DFT (r2SCAN) predicts that K2Cd3GeAs4 in Ibam has a total magnetic moment per atom of 0.00 μB/atom.